Simulation summary

Q: What does DFT-r2SCAN give for the (1 0 2) facet of tetragonal CuZn₂AlS₄ [I4̄2m, No. 121]?
A: The γ_surf is 0.64 J m⁻².

Q: What does DFT-r2SCAN give for the (1 0 0) facet of Ruddlesden-Popper Sr₃Fe₂O₆ [I4/mmm, No. 139]?
A: The γ_surf is 0.96 J m⁻².

Task: estimate the r²SCAN+rVV10 result for the (1 0 1̄) facet of monoclinic YSb₃S₆ [P2₁/m, No. 11].
Answer: γ_surf 0.28 J m⁻²

Task: estimate the DFT-r2SCAN result for the (0 0 1) facet of monoclinic ScIrO₄ [P2₁/c, No. 14].
Answer: γ_surf 1.33 J m⁻²

Q: What does DFT-r2SCAN give for the (10-11) surface of HfNbInC [P63mc]?
A: The γ_surf is 2.02 J m⁻².

Task: estimate the r²SCAN+rVV10 result for the (011̄5) facet of rhombohedral GeI₃ [R3̄, No. 148].
Answer: γ_surf 0.12 J m⁻²

Q: What does DFT-r2SCAN give for the (011) surface of MnCoSi2 [P21]?
A: The γ_surf is 1.90 J m⁻².

Task: estimate the DFT-r2SCAN result for the (1 1 1) facet of cubic Mg₃Ru₂ [P4₁32, No. 213].
Answer: γ_surf 1.59 J m⁻²

Q: What does r²SCAN+rVV10 give for the (1 0 1) facet of tetragonal NdPtAl₃ [I4mm, No. 107]?
A: The γ_surf is 1.73 J m⁻².

Q: What does DFT-r2SCAN give for the (1 0 0) facet of tetragonal Li₄PdAl₃ [P4̄m2, No. 115]?
A: The γ_surf is 1.02 J m⁻².

Task: estimate the r²SCAN+rVV10 result for the (1 1 1) facet of cubic K₃TaTe₄ [I4̄3m, No. 217].
Answer: γ_surf 0.36 J m⁻²

Q: What does DFT-r2SCAN give for the (100) surface of Ti3AlN [Pm-3m]?
A: The γ_surf is 1.80 J m⁻².